Within LAK ΔSCF on r2SCAN geometries, an O atom (of a hydroxyl; neighbours Zn at 1.97 Å (which has 4 O), Zn at 2.01 Å (4 O), Zn at 2.06 Å (4 O); H at 1.006 Å; 1.01 Å from the defect) at interstitial H (charge +1; as a hydroxyl; nearest metals Zn at 2.2 Å, Zn at 2.3 Å, Zn at 2.4 Å, Zn at 2.5 Å and Zn at 2.6 Å) in amorphous indium-zinc oxide (1:5 In:Zn) (remark: a learned potential made the glass; without the cell's charged background, about 0.2 eV higher per unit of positive charge) is found to have an O 1s core-level binding energy shift relative to the O average in the defect-free film of 1.81 eV.

Within PBEsol on r2SCAN+rVV10 geometries, the Mo(110)/wz-Al<sub>0.67</sub>Sc<sub>0.33</sub>N(0001)/Mo(110) heterostructure under short-circuit conditions (8 cation planes thick, ordered alloy with zigzag chains of the rarer cation, bcc Mo strained to fit the film, single domain, with Ga in place of all the outermost cations at its top interface) (remark: not checked against measurements; an interface reacted) is found to have a Δ[(φ<sub>n</sub>,top + φ<sub>n</sub>,bottom)/2] between polarization states (up − down) of 0.37 eV and an energy difference between the two polarisation directions (upward minus downward) of -0.66 J/m^2.

Within RPBE, Sn<sub>Co</sub> in face-centered cubic Co (remark: this method missed its lab check) is found to have an isotropic elastic dipole (positive for lattice expansion) of 10.6 eV.

An O atom (bonded to 4 Zn at 1.91 to 2.09 Å) in amorphous indium-zinc oxide (1:1 In:Zn) (defect-free, quenched sample 7) was studied in r2SCAN (remark: such values missed their lab check; a learned potential made the glass; the sign means little, as η is near 1), where its ¹⁷O quadrupolar coupling constant C_Q equals -2.15 MHz and its η<sub>Q</sub> equals 0.93.

Within ωB97M-V//ωB97X-D3(BJ), the gas-phase dissociation CrO2(NMe2)2⁺ → CrO2(NMe2) + NMe2⁺ (rearranged) (remark: not checked against measurements; the double hybrid and the other functionals disagree; spin-contaminated) is found to have a dissociation energy at 0 K of 0.39 eV.

The (La<sub>Hf</sub> + H<sub>i</sub>) complex in monoclinic HfO<sub>2</sub> (space group P2<sub>1</sub>/c, #14) (in its lowest form at each charge) was studied in DD-r2SCAN (remark: not checked against measurements), where its Ω<sub>rel</sub> at q = 0 equals 13.6 Å^3, its strain derivative of the formation energy in charge state 0 under tensile biaxial strain in the (001) plane equals -316 meV/% and its strain derivative of the defect formation energy under uniaxial tension along [100], charge state 0 equals -90 meV/%.

Mg on Si's site next to P on Si's site in 4H-SiC (space group P63mc) (4H polytype, charge 0, spin 1/2, on the quasi-cubic site of Si and the quasi-cubic site of Si, about C1 symmetry, nucleus: Si with 4 C at 1.85 to 1.91 Å, 1.85 Å from the atom with the most spin) was studied in HSE06 (remark: the isotropic part lacks core polarization), where its ²⁹Si principal hyperfine coupling constant (smallest in magnitude) equals 29.5 MHz, its intermediate-magnitude principal value of the ²⁹Si hyperfine tensor equals 30.4 MHz and its ²⁹Si principal hyperfine coupling constant of largest magnitude equals 32.0 MHz.

yttrium interstitial in amorphous In<sub>2</sub>O<sub>3</sub> (charge +3, mean over cells) was studied in PBEsol on r2SCAN geometries (remark: not checked against measurements; a learned potential made the glass), where its E<sub>m</sub> (10 Å, from lowest-energy site) equals 3.39 eV.

Within HSE06 on r2SCAN geometries, a Ga atom (neighbours O at 1.81, 1.84 and 1.93 Å; H at 1.60 Å; nearest metal Ga at 3.05 Å; 1.6 Å from the defect) at an O vacancy holding two H (charge +2; as one H on metal and a hydroxyl; the missing O was bonded to 1 In, 1 Ga and 1 Zn; nearest metals Ga at 1.7 Å, In at 2.3 Å, Zn at 2.4 Å, In at 3.3 Å and Zn at 3.4 Å) in amorphous mixed oxide of indium, gallium and zinc in the atomic proportions 2:1:2 (remark: such values missed their lab check; a learned potential made the glass) is found to have a quadrupole interaction constant C_Q of the ⁷¹Ga nucleus of 24.0 MHz and a η<sub>Q</sub> of 0.80.

Within RPBE-D3//r2SCAN+rVV10, EtOH adsorbed on amorphous Si3N4 with 4.3 F and 4.3 NH per nm² (coverage 0.86 per nm², intact) (remark: not checked against measurements; one small patch, and a learned potential made the glass; the surface is metastable, as it has a lower form) is found to have an E<sub>ads</sub> (negative for stable adsorption) of -0.60 eV.

Within r2SCAN, the (Ge<sub>Y</sub> + O<sub>i</sub>) complex in bixbyite Y<sub>2</sub>O<sub>3</sub> (in its lowest form at each charge) (remark: the supercell may bias an open shell's anisotropy; not checked against measurements) is found to have a minimum dE_f/dε over defect orientations for biaxial tensile strain in the (001) plane, q = +2, E<sub>F</sub> at the VBM of 9 meV/%, a (dE_f/dε_∥)_max over orientations, (001) biaxial strain, tension positive, q = +2, E<sub>F</sub> = E<sub>VBM</sub> of 42 meV/%, a dE_f/dε for uniaxial stress ∥ [110] (ε > 0 in tension, q = +2, E<sub>F</sub> = E<sub>VBM</sub>, min. over orientations) of -33 meV/% and a strain coefficient of the formation energy (tension positive) for uniaxial loading along [110] with free lateral relaxation, most positive over orientations, charge +2, Fermi level at E<sub>V</sub> of 40 meV/%.

The (O<sub>As</sub> + Si<sub>Ga</sub>) complex in GaAs (charge +2, Cs symmetry, atom: the defect's Si, with 1 O and 3 As as neighbours) was studied in r2SCAN, where its ω<sub>E</sub> (stiffest axis, all other atoms clamped) equals 555 1/cm, its Einstein wavenumber along the intermediate principal axis (all other atoms fixed) equals 359 1/cm and its lowest vibrational wavenumber from the single-atom partial Hessian (all other atoms frozen) equals 326 1/cm.

interstitial H near the interface of Al2O3 on In-terminated InP(001) (6.1 Å into the InP from interface 2, the lower cation-terminated (001) face of InP against Al2O3, bonded to 1 P at charge +1, bonded to 1 In at charge -1) was studied in TASK (remark: one site in one model; its depth differs with its charge; the same calculation in HSE06 missed its lab check), where its effective Hubbard correlation energy U of the defect at charge 0 equals -0.51 eV.

Within r2SCAN+rVV10, the band of the C-C stretch of CH bonded to two C and Hf (mixed with the bend of CH bonded to two C and Hf; the higher in wavenumber of 2 such; 2 modes per cell) at the reacting site after the step HfCp(NMe2)3 → Hf(C5H5)(NMe2)2* + NMe2* on bare Si(100), with buckled dimers (p(2×2)) (1.2 nm² cell) (remark: the product may have lower forms) is found to have a bond length averaged over the stretching bonds of 1.417 Å, a longitudinal Cartesian force constant between the bonded atoms of 28.8 eV/Å² and a weight of the assigned motion in the band of 80 %.

An O atom (bonded to 3 In; 3.78 Å from the defect) at an O vacancy holding two H (charge +2; as one H on metal and a hydroxyl; the missing O was bonded to 4 In; nearest metals In at 2.0 Å, In at 2.3 Å, In at 2.4 Å, In at 2.9 Å and In at 4.0 Å) in amorphous-phase In<sub>2</sub>O<sub>3</sub> was studied in r2SCAN (remark: not checked against measurements; a learned potential made the glass; without the cell's charged background, about 0.2 eV higher per unit of positive charge; with the core hole its sign may differ), where its initial-state ΔBE(O 1s) vs. the O mean in the defect-free film equals -0.08 eV and its O 1s binding energy shift in the initial-state approximation, relative to the same atom without the defect equals 0.21 eV.

the reaction SiH3N(CH3)2* → SiH2N(CH3)2* + H* on Si-terminated CoSi2(111) precovered with 2.7 Me-amd per nm² (1.49 nm² cell, Me-amd: N,N'-dimethylacetamidinate) was studied in harmonic transition-state theory on r2SCAN+rVV10//rev-vdW-DF2 (remark: the same calculation in rev-vdW-DF2 missed its lab check on clean surfaces' barriers; an adsorbed state may be short-lived; the layer has a lower arrangement that the search missed; may be too fast, as any rise to the separated fragments isn't counted), where its log10 of the forward rate constant in s⁻¹ at 200 °C equals 5.6, its log10 of the forward rate constant in s⁻¹ at 300 °C equals 6.6 and its log10 of the forward rate constant in s⁻¹ at 400 °C equals 7.3.

Within r2SCAN, Rh<sub>N</sub> in hexagonal TaN (space group P-6m2, #187) (remark: not checked against measurements) is found to have an E<sub>sol</sub>(Rh) vs. bulk Rh and N<sub>2</sub> of 9.66 eV.

An O atom (bonded to 3 In and 1 Zn; 2.90 Å from the defect) at an O vacancy holding two H (charge +2; as one H on metal and a hydroxyl; the missing O was bonded to 3 In; nearest metals In at 2.1 Å, In at 2.1 Å, In at 2.2 Å, In at 3.0 Å and In at 3.5 Å) in amorphous mixed oxide of indium, gallium and zinc in the atomic proportions 4:1:1 was studied in r2SCAN (remark: such values missed their lab check; a learned potential made the glass; the structure isn't a minimum in HSE06), where its ¹⁷O quadrupolar coupling constant C_Q equals -3.41 MHz and its η<sub>Q</sub> equals 0.43.

The (Mn<sub>Ga</sub> + S<sub>N</sub>) complex in GaN (charge +1, spin 2, about Cs symmetry) was studied in DD-PBE0 on HSE06 geometries, where its sum of Ga atomic spin populations equals 0.11 electrons, its sum of Mn atomic spin populations equals 3.71 electrons, its sum of N atomic spin populations equals 0.12 electrons and its sum of S atomic spin populations equals 0.07 electrons.

Within r2SCAN with HSE06 band edges, Au<sub>i</sub> in B-Nb<sub>2</sub>O<sub>5</sub> (remark: a lower state may be missing; spin-orbit coupling matters here, and is left out; less sure for a partly filled d or f shell; an unsure finite-size correction; the host's gap is unsure) is found to have a charge-state transition level (5+/3+) referenced to the VBM of 1.49 eV and a charge-state transition level (5+/3+) under the CBM of 2.57 eV.

a 3-atom Bi cluster on bare TaC(100) (lowest form found, unreacted with the surface) was studied in r2SCAN+rVV10 (remark: this method missed its lab check), where its binding energy per atom relative to isolated adatoms (positive = bound) equals -0.24 eV, its energy cost of splitting off one atom as an isolated adatom equals -0.39 eV and its E<sub>b</sub> = (E<sub>slab</sub> + n E<sub>atom</sub> − E<sub>cluster</sub>/slab)/n equals 2.68 eV.

An O atom (bonded to 1 In and 2 Ga; 2.07 Å from the defect) at an O vacancy (charge +2; the missing O was bonded to 4 Ga; nearest metals Ga at 2.1 Å, Ga at 2.3 Å, Ga at 2.4 Å, Ga at 2.7 Å and Ga at 3.1 Å) in amorphous In-Ga oxide (In:Ga = 1:5) was studied in r2SCAN (remark: such values missed their lab check; a learned potential made the glass; includes a lasting rearrangement of the glass), where its ¹⁷O quadrupolar coupling constant C_Q equals 5.36 MHz and its η<sub>Q</sub> equals 0.75.

An N atom (bonded to 2 C and Zr; one of 2 alike) of intact adsorbed Zr(NMe2)4 on hydroxylated m-ZrO<sub>2</sub>(-111) slab with 4.5 bridge-bonded OH per nm² of surface (coverage 0.75 per nm²) was studied in HSE06 ΔSCF on r2SCAN+rVV10 geometries (remark: its lab check passed, but had no case like this; a bond of the surface opens), where its N 1s core-level binding energy (CLBE, from the surface's pre-adsorption vacuum level, aligned to one measured peak) equals 402.28 eV.

MoOCl<sub>4</sub>* + H* → MoOCl<sub>3</sub>* + HCl* over Mo(321) at an H precoverage of 10.8 per nm² (1.11 nm² cell) was studied in optB88-vdW//rev-vdW-DF2 (remark: the same calculation in rev-vdW-DF2 missed its lab check on clean surfaces' barriers; it may split as it lands; close to its periodic image, so may depend on the cell's size; the path's real top is probably higher; only an estimate, as no saddle converged; further bonds break past the saddle), where its activation energy relative to the separately adsorbed reactants equals 1.00 eV.

Vanadium diffusion via vacancies in cubic IrAl (space group Pm-3m, #221) (on Al's site, paired with a vacancy of Al) was studied in r2SCAN, where its net Bader charge of the V atom in the transition state equals 1.26 e, its magnetic moment of V at the transition state equals 1.05 Bohr magnetons, its relaxation volume at the saddle point equals 2.6 Å^3 and its minimum V-Ir distance at the transition state equals 2.30 Å.

initially clean NbN(100) with 10.3 nm⁻² N exchanged for O (0.78 nm² cell) was studied in r2SCAN+rVV10 (remark: a rebuilt layer, which a real surface needn't reach; from a provisional projection), where its back-bond strength as mean ICOHP before modification, Nb–N bonds that stay intact at surface Nb bonding to 1 added O equals -3.12 eV and its avg. ICOHP (Nb–N back bonds, intact), after modification, surface Nb bound to 1 added O equals -3.32 eV.

a bilayer of PtSSe (S-Pt-Se from the bottom) on GaS midway between AbbA BaC and AbbA CbA stacking (sites lettered from the bottom, anions in capitals, strained to a common lattice) was studied in HSE06-D3(BJ) on r2SCAN+rVV10 geometries (remark: not checked against measurements), where its electrostatic potential difference (vacuum above minus vacuum below) equals 673.7 mV.

Within HSE06 on r2SCAN+rVV10 geometries, wurtzite GaN with Mg on 16.7% of the cation sites and Hf on 16.7% of the cation sites ((0001) film at +2% biaxial strain, one quasi-random Ga32Mg8Hf8N48 cell, lowest unconstrained path found for polarization reversal in 48 formula units) (remark: not checked against measurements) is found to have an activation barrier for ferroelectric switching of 76.4 meV per formula unit.

the reaction BCl<sub>3</sub>(g) + SiH<sub>4</sub>(g) → BCl<sub>2</sub>SiH<sub>3</sub>(g) + HCl(g) was studied in ωB97X-D3(BJ), where its Δ<sub>r</sub>S(298 K, 1 bar) equals 24.0 J/(mol K).

The removal of one surface atom as GeF2(g) on germanium (111), monolayer hydrogen-terminated (one H per top Ge atom), after 2.4 H per nm² are replaced by fluorine (1.25 nm² cell) was studied in rev-vdW-DF2//r2SCAN+rVV10 (remark: not checked against measurements; an upper bound), where its removal energy at the easiest site found, with any ligands taken from the surface equals 3.06 eV.

gaseous BeF2 (name: beryllium difluoride) was studied in binary-encounter-Bethe (BEB) theory on G0W0 levels//ωB97X-D3(BJ) (remark: not checked against measurements), where its electron-impact ionisation rate coefficient for Maxwellian electrons at kT = 2 eV equals 8.2e-18 m³/s, its electron-impact ionisation rate coefficient for Maxwellian electrons at kT = 3 eV equals 1.6e-16 m³/s, its electron-impact ionisation rate coefficient for Maxwellian electrons at kT = 5 eV equals 2e-15 m³/s and its electron-impact ionisation rate coefficient for Maxwellian electrons at kT = 10 eV equals 1.6e-14 m³/s.

the W monomer on Cu(100) with a quarter of the first-layer atoms replaced by Cr was studied in RPBE (remark: not checked against measurements; the adatom is metastable, as it's lower once it enters or rearranges the surface; functionals disagree on its spin; the added element's arrangement is assumed), where its exchange diffusion barrier with a surface atom equals 0.583 eV.